* AlH2(acac) on Al3Sc(111) terminated by both Al and Sc, acac: acetylacetonate: r²SCAN+rVV10//rev-vdW-DF2 (remark: the same calculation in rev-vdW-DF2 missed its lab check) chemisorption or physisorption energy (negative if bound) -1.88 eV, E_form using solid Al and CH4, H2O and H2 gases as references 3.04 eV
* EtOH adsorbed on aminated monoclinic HfO2(001), with 3.8 bridging NH2 and 3.8 bridging OH per nm², molecular adsorbate, areal density 0.95 nm⁻²: HSE06-D3//r²SCAN+rVV10 (remark: not checked against measurements; the surface is metastable, as it has a lower form) E_slab+ads − E_slab − E_ads,free -1.03 eV
* GaEt3 adsorbed on hydroxylated monoclinic ZrO2(-111), with 4.5 bridging OH per nm², molecular adsorbate, areal density 0.75 nm⁻²: r²SCAN+rVV10 (remark: not checked against measurements; a bond of the surface opens) E_slab+ads − E_slab − E_ads,free -1.59 eV
* methanol adsorbed on clean RuAl(110), molecular adsorbate, areal density 1.00 nm⁻²: RPBE (remark: the same calculation in r2SCAN+rVV10 missed its lab check) E_slab+ads − E_slab − E_ads,free -0.20 eV
* GeCl4 on Ru(0001) with one hcp-hollow O per four surface Ru atoms in a (2×2) arrangement, molecular adsorbate, areal density 0.99 nm⁻²: vdW-DF2 (remark: not checked against measurements; at best metastable, as a reacted form is lower in r2SCAN+rVV10) E_slab+ads − E_slab − E_ads,free -0.65 eV
* RhCl(CO)2 adsorbed on Rh(111) precovered with 3.0 Cl per nm², 1.01 nm² cell: rev-vdW-DF2 (remark: this method missed its lab check on clean surfaces) chemisorption or physisorption energy (negative if bound) -3.45 eV, change in adsorption energy relative to the clean surface (positive = weaker binding) 0.13 eV
* fluorine adatom on amorphous Ta2O5 with a surface OH density of 4.7 per nm², surface coverage 0.79 /nm²: r²SCAN+rVV10 (remark: not checked against measurements; one small patch, and a learned potential made the glass; the surface is metastable, as it has a lower form) E_slab+ads − E_slab − E_ads,free -2.49 eV, E_ads (vs. ½ F2) -1.62 eV
* HNMe2 adsorbed on bare Si0.5Ge0.5(100), with buckled dimers (p(2×2)), molecular adsorbate, areal density 0.82 nm⁻²: r²SCAN+rVV10 (remark: this method missed its lab check; one random arrangement of the alloy) E_slab+ads − E_slab − E_ads,free -1.99 eV
* acetic acid adsorbed on hydroxylated wurtzite ZnO(0001), with 5.6 bridging OH per nm², molecular adsorbate, areal density 0.92 nm⁻²: ωB97M-V//r²SCAN+rVV10 (remark: not checked against measurements; the slab has an unscreened polarization field; at best metastable, as a reacted form is lower in r2SCAN+rVV10; a bond of the surface opens) E_slab+ads − E_slab − E_ads,free -1.23 eV
* O2 at the OH-terminated 4H-SiC(0001) surface, one OH per topmost Si, molecular adsorbate, areal density 1.02 nm⁻²: r²SCAN+rVV10 (remark: not checked against measurements; an idealized termination) E_slab+ads − E_slab − E_ads,free -0.13 eV
* dicobalt hexacarbonyl tert-butylacetylene adsorbed on amorphous Si3N4 with 4.3 NH2 and 4.3 NH per nm², molecular adsorbate, areal density 0.43 nm⁻²: rev-vdW-DF2//r²SCAN+rVV10 (remark: not checked against measurements; one small patch, and a learned potential made the glass; the surface is metastable, as it has a lower form) E_slab+ads − E_slab − E_ads,free -0.75 eV
* SiH3F adsorbate on Mo(321): r²SCAN+rVV10//rev-vdW-DF2 (remark: the same calculation in rev-vdW-DF2 missed its lab check; some starts fell apart, so it may be short-lived) chemisorption or physisorption energy (negative if bound) -2.69 eV, formation energy taking HF(g), SiH4(g) and H2(g) as reference states -3.84 eV
* HF adsorbed on germanium (100)-(2×1) with one OH and one H on every dimer, the OH groups lined up on the same side of the row, molecular adsorbate, areal density 0.78 nm⁻²: ωB97M-V//r²SCAN+rVV10 (remark: not checked against measurements) E_slab+ads − E_slab − E_ads,free -0.74 eV
* TeEt2 adsorbed on hydroxylated α-Al2O3(0001), with 15.3 bridging OH per nm², molecular adsorbate, areal density 0.73 nm⁻²: HSE06-D3//r²SCAN+rVV10 (remark: not checked against measurements) E_slab+ads − E_slab − E_ads,free -0.83 eV
* Si(100)-(2×1) with one Cl on each dimer atom and adsorbed SiH3Cl, molecular adsorbate, areal density 0.85 nm⁻²: RPBE-D3//r²SCAN+rVV10 (remark: not checked against measurements) E_slab+ads − E_slab − E_ads,free -0.19 eV
* HfCp(NMe2)3 adsorbed on α-cristobalite SiO2(101) with 2.4 OSiMe3 and 2.4 OH per nm², coverage 0.61 per nm², intact: HSE06-D3//r²SCAN+rVV10 (remark: not checked against measurements; distant slab atoms move, so it may depend on the cell's size; one of several forms of this termination) E_slab+ads − E_slab − E_ads,free -0.80 eV